Computed values

A 2D slab of TiOCl was studied in DFT-PBEsol, where its vacuum work function equals 5.12 eV.
trigonal MoNbCr₂N₄ (P3m1, No. 156) (biaxially strained by +1.5% in the (0001) plane) was studied in DFT-PBEsol, where its DOS near E_F (about ±0.2 eV) equals 0.517 states/eV per atom, its strain energy equals 8.706 meV atom⁻¹ and its ⟨σ_∥⟩ (tension positive) equals 10.12 GPa.